First-principles data

According to DFT (r2SCAN), tetragonal Pd2BaSb2 (I4/mmm) has a magnetic moment of 0.00 μ_B/atom.
At the r2SCAN+U level, tetragonal Cr5Ba6Ge5O24 (I41/a) (remark: the magnetic order is undecided) shows a magnetic moment of 0.25 μ_B/atom.
At the DFT (r2SCAN) level, cubic Sc2BaF8 (Fm-3m) shows a magnetic moment of 0.00 μ_B/atom.
At the DFT (r2SCAN) level, tetragonal Al2ZnSiP4 (I-4) shows a magnetic moment of 0.00 μ_B/atom.
According to r2SCAN+rVV10, orthorhombic TcY2S4 (Cmc21) (remark: the magnetic order is undecided) has a magnetic moment of 0.00 μ_B/atom.
According to DFT-PBE, orthorhombic NiLuGe2 (Immm) has a magnetic moment of 0.00 μ_B/atom.
At the DFT-PBE level, hexagonal CdCsBr3 shows a magnetic moment of 0.00 μ_B/atom.
At the DFT (r2SCAN) level, orthorhombic AuLaAs2 (Pnma) shows a magnetic moment of 0.00 μ_B/atom.
According to DFT (r2SCAN), tetragonal Cu4Pd (I4/m) has a magnetic moment of 0.00 μ_B/atom.
According to r2SCAN+U, monoclinic TiCrCs2Cl6 (P2/c) has a magnetic moment of 0.00 μ_B/atom.
According to DFT-PBE, monoclinic Lu2O6S (C2/c) has a magnetic moment of 0.00 μ_B/atom.
At the DFT (r2SCAN) level, ScP5 (P21/m) shows a magnetic moment of 0.00 μ_B/atom.
According to r2SCAN+U+rVV10, tetragonal CrSrCl4 (I4/mcm) has a magnetic moment of 0.00 μ_B/atom.
At the DFT-PBE level, cubic InAuY2 (Fm-3m) shows a magnetic moment of 0.00 μ_B/atom.
According to r2SCAN+rVV10, tetragonal BiUPo (I4/mmm) has a magnetic moment of 0.00 μ_B/atom.
According to DFT (r2SCAN), orthorhombic Os5NiNb2 (Cmcm) has a magnetic moment of 0.00 μ_B/atom.
At the HSE06+D3 level, orthorhombic OsSe2 (Pnnm) shows a magnetic moment of 0.00 μ_B/atom.
At the DFT (r2SCAN) level, orthorhombic RhRuCa (Cmcm) shows a magnetic moment of 0.12 μ_B/atom.
At the DFT-PBE level, tetragonal Fe4CrTiSi2 (I41/amd) shows a magnetic moment of 0.00 μ_B/atom.
According to r2SCAN+rVV10, LiClO4 (R-3) has a magnetic moment of 0.00 μ_B/atom.
At the PBE+U level, tetragonal VCrO4 (P-421m) shows a magnetic moment of 0.50 μ_B/atom.
At the HSEsol level, tetragonal AlZnNaSb2 (I-4m2) shows a magnetic moment of 0.00 μ_B/atom.
According to r2SCAN+U+rVV10, O'3-NiNaO2 has a magnetic moment of 0.00 μ_B/atom.
At the r2SCAN+rVV10 level, monoclinic (NH4)2B4O7·H2O (C2) shows a magnetic moment of 0.00 μ_B/atom.
According to DFT (r2SCAN), monoclinic BaRa3Si2O4 (P21/m) has a magnetic moment of 0.00 μ_B/atom.
At the DFT (r2SCAN) level, tetragonal Be2Nb4HfP (I4/mcm) shows a magnetic moment of 0.00 μ_B/atom.
At the r2SCAN+rVV10 level, tetragonal AlCsGe2O6 (I41/a) shows a magnetic moment of 0.00 μ_B/atom.
According to hybrid DFT (HSE06), rhombohedral GaLaO3 has a magnetic moment of 0.00 μ_B/atom.
According to DFT (r2SCAN), Cs8O (Fm-3m) has a magnetic moment of 0.00 μ_B/atom.
At the r2SCAN+rVV10 level, hexagonal LiC6Br (P-6) shows a magnetic moment of 0.00 μ_B/atom.
At the PBE0 level, orthorhombic Pb2BaF6 (Pnma) shows a magnetic moment of 0.00 μ_B/atom.
At the DFT (r2SCAN) level, BaAuSb2 (P21/m) shows a magnetic moment of 0.00 μ_B/atom.